Computed values

At the rev-vdW-DF2 on r2SCAN+rVV10 geometries level, one H2O molecule in a-Y$_2$Si$_2$O$_7$ (site of lowest insertion energy in one supercell, nearest atom of the unperturbed glass 2.19 Å from its center, tightest contact H–O 1.23 Å) (remark: not checked against measurements; a learned potential made the glass; for the intact gas, which may also react with the glass) shows an incorporation energy E$_{inc}$ (free-gas reference, negative means bound) of -1.18 eV. At the PBEsol on r2SCAN geometries level, amorphous Ni$_{50}$Zr$_{50}$ with one added Hf atom (optimized from starting points in the largest free-volume pockets, avg. over sites) (remark: not checked against measurements; a learned potential made the glass) shows an incorporation energy with respect to bulk Hf of 0.27 eV. At the rev-vdW-DF2 on r2SCAN+rVV10 geometries level, one N2 molecule in a-Na$_2$Si$_2$O$_5$ (site of lowest insertion energy in one supercell, nearest atom of the unperturbed glass 2.31 Å from its center, tightest contact N–Na 2.61 Å) (remark: not checked against measurements; a learned potential made the glass; bonds of the glass change) shows an incorporation energy E$_{inc}$ (free-gas reference, negative means bound) of 0.12 eV. At the PBEsol on r2SCAN geometries level, Sc on Ti's site in TiC (Fm-3m) (rich limits set by the pure elements or spontaneous vacancies, ignoring other compounds) (remark: not checked against measurements) shows a Sc impurity formation energy in the Ti-rich limit, referenced to bulk Sc of 0.17 eV and a Sc impurity formation energy in the C-rich limit, referenced to bulk Sc of -0.50 eV. According to optB86b-vdW on r2SCAN geometries, Mn substituting for Ni in Ni$_3$Si (Pm$\bar{3}$m) (remark: not checked against measurements) has a solution energy of Mn relative to bulk Mn and bulk Ni of 0.44 eV. According to optB86b-vdW on r2SCAN geometries, Bi substituting for Zr in ZrN (Fm$\bar{3}$m) (chemical potentials bounded by the elemental phases or spontaneous vacancy formation, competing compounds not considered) (remark: not checked against measurements) has a Bi impurity formation energy in the Zr-rich limit, referenced to bulk Bi of 6.96 eV and a Bi impurity formation energy in the N-rich limit, referenced to bulk Bi of 4.14 eV. According to RPBE on r2SCAN geometries, an extra Ta atom in amorphous Ta36Si14N50 (relaxed from the largest voids, mean over sites) (remark: not checked against measurements; a learned potential made the glass; an estimate, as the glass settled further at some sites; the glass settled further at some sites) has an incorporation energy with respect to bulk Ta of -0.03 eV. According to optB86b-vdW on r2SCAN geometries, Nb in an interstitial position in TiSi (Pnma) (remark: not checked against measurements; it pushes an atom of Ti off its site) has an E$_{sol}$(Nb) vs. bulk Nb of 5.09 eV. At the r2SCAN level, one Ni atom inserted into a silicon-rich a-SiN:H network containing 13% hydrogen (net charge +2, Fermi energy at midgap, cell average over ground-state sites) (remark: not checked against measurements; the glass is a bond-switching model; the glass settled further in some cells) shows an incorporation energy with respect to bulk Ni of 3.11 eV and an insertion energy relative to an isolated Ni atom of -1.48 eV. At the r2SCAN level, Ta on Rh's site in RhSi (Pnma) (rich limits set by the pure elements or spontaneous vacancies, ignoring other compounds) (remark: not checked against measurements; may not be converged with the cell's size) shows a Ta impurity formation energy in the Rh-rich limit, referenced to bulk Ta of 2.01 eV and a Ta impurity formation energy in the Si-rich limit, referenced to bulk Ta of 0.31 eV. At the r2SCAN level, Cr substituting for Al in AlNi (Pm$\bar{3}$m) (remark: not checked against measurements) shows a solution energy of Cr relative to bulk Cr and bulk Al of 1.61 eV. According to RPBE on r2SCAN geometries, Fe substituting for Hf in HfN (Fm$\bar{3}$m) (remark: not checked against measurements) has a solution energy of Fe relative to bulk Fe and bulk Hf of 2.80 eV.